Q: What does SevenNet-l3i5 (machine-learned potential) give for the (11-20) surface of LaRuCo2 [R3m] (4.1 Å film)?
A: The surface energy is 1.44 J/m².